## V2TaNbO8 (Pm)
DFT (PBE) results
remark: doubtful: the cell and its end members may not have kept one structure
energy of mixing from NbV3O8 and NbTa3O8 in the P2/m structure: -65.73 meV/atom